First-principles data

crystal	symmetry	experimental value	theory	result
Pd4Ag2Au3	C2/m	-	r2SCAN meta-GGA	B$_{0}$ 154 GPa
Br$_{6}$Fe$_{2}$Na	C2, No. 5	-	r2SCAN+U+rVV10	computed band-gap energy 1.34 eV
Ge$_{2}$Ni$_{4}$Y	P4$_{2}$/mnm, No. 136	-	r2SCAN meta-GGA	main component V$_{zz}$ of the EFG tensor at Y -2.01 ×10²¹ V/m²; η of the EFG at Y 0.05; main component V$_{zz}$ of the EFG tensor at Ni -0.84 ×10²¹ V/m²; η of the EFG at Ni 0.40; magnitude of C$_{Q}$(Ni) 3.31 MHz; highest NQR transition frequency for Ni 1.70 MHz
CaF$_{6}$Si	R$\bar{3}$, No. 148	CaF6Si (phase not stated): density = 2.662 g/cm³ (290.7 K)	r2SCAN meta-GGA	distance to the convex hull 0.0 meV per atom; atomisation energy per atom 5.27 eV per atom; crystallographic density D$_{x}$ 2.80 g/cm³
C$_{6}$H$_{12}$N$_{2}$S$_{4}$	C2/m, No. 12	-	r2SCAN+rVV10	number of electrons in occupied 3p states per S atom 3.8; band center ε_3p − E$_{VBM}$ of occupied S states -3.37 eV
AlV$_{6}$W	Pm$\bar{3}$, No. 200	-	r2SCAN meta-GGA	nearest-neighbour spacing d(V–V) 2.38 Å; first-neighbor distance r(V–W) 2.68 Å; first-neighbor distance r(V–Al) 2.69 Å
Cu$_{12}$La$_{2}$Ni$_{5}$	R$\bar{3}$m, No. 166	-	r2SCAN meta-GGA	bulk resistivity times mean free path along the axis where the product is largest 21.2 ×10⁻¹⁶ Ω m²; spin polarisation of the current 23 %
AcH$_{2}$I	P$\bar{3}$m1, No. 164	-	HSE06 hybrid DFT	computed band-gap energy 3.51 eV
MnO$_{3}$Tm	P6$_{3}$cm, No. 185	-	r2SCAN+U shifted to the HSE06 gap	static refractive index n(0) 2.07; electronic dielectric constant 4.30; n(589 nm) 2.17; birefringence in the long-wavelength limit 0.104; Δn at 589 nm 0.071; photon energy hν at the 1 per micron onset of direct absorption 2.67 eV
F$_{6}$Tl$_{4}$W	P4/mnc, No. 128	-	r2SCAN+U	local magnetic moment on W 1.49 μB
PdPt$_{3}$S$_{6}$Tl$_{2}$	P$\bar{3}$m1, No. 164	-	r2SCAN shifted to the HSE06 gap	computed onset energy in excess of the band gap E$_{g}$ 0.02 eV; photon energy hν at the 10 per micron onset of direct absorption 1.09 eV; direct-transition absorption coefficient α(589 nm) 29 per μm; ideal solar cell efficiency η (thickness L = 0.5 μm, direct absorption) 25.5 %
scheelite F$_{4}$LiLu	-	-	r2SCAN meta-GGA	magnitude of C$_{Q}$(Lu) 458 MHz; highest NQR transition frequency for Lu 98.1 MHz; main component V$_{zz}$ of the EFG tensor at F -3.67 ×10²¹ V/m²; η of the EFG at F 0.57
AgFeZn$_{2}$	R$\bar{3}$m, No. 166	-	r2SCAN meta-GGA	first-neighbor distance r(Fe–Zn) 2.61 Å; nearest-neighbour spacing d(Ag–Ag) 2.74 Å
Sr2MgCu3Sb4	P-4m2	-	r2SCAN meta-GGA	average Bader charge of Sr 1.43 e; average Bader charge of Mg 1.57 e; average Bader charge of Cu -0.14 e; average Bader charge of Sb -1.00 e
CaRu$_{2}$Sc$_{3}$	P4/mmm, No. 123	-	r2SCAN meta-GGA	magnitude of C$_{Q}$(Ru) 35.0 MHz; highest NQR transition frequency for Ru 10.5 MHz
Ag14AuZn	Amm2	-	r2SCAN meta-GGA	bulk resistivity times mean free path along the axis where the product is largest 14.1 ×10⁻¹⁶ Ω m²